Computed values

compound; symmetry; system; method; remark; principal ⁶⁹Ga hyperfine value (smallest in size) [MHz]; principal ⁶⁹Ga hyperfine value (middle in size) [MHz]; principal ⁶⁹Ga hyperfine value (largest in size) [MHz]
monoclinic gallium oxide; -; nitrogen-tin pair (NO–SnGa), charge +1, spin 1/2, on the Ga site with 6 O at a mean 2.00 Å and the O site with 3 Ga at a mean 1.87 Å, about Cs symmetry, nucleus: Ga with 4 O at 1.82 to 1.89 Å, 3.46 Å from the atom with the most spin, mean of 2 alike; HSE06 hybrid DFT; the isotropic part lacks core polarization; -6.68; -7.64; -7.82
hexagonal gallium nitride; -; osmium-on-gallium substitution (OsGa), charge +2, spin 1/2, about Cs symmetry, nucleus: Ga with 4 N at 1.91 to 2.06 Å, 3.17 Å from the atom with the most spin, mean of 2 alike; HSE06 hybrid DFT; the isotropic part lacks core polarization; 41.2; 41.5; 61.0
zinc-blende GaP; F-43m; Cr on Ga's site, charge 0, spin 3/2, about C3v symmetry, nucleus: Ga with 4 P at 2.36 to 2.38 Å, 3.83 Å from the atom with the most spin, mean of 6 alike; HSE06 hybrid DFT; the isotropic part lacks core polarization; 20.0; 20.3; 21.9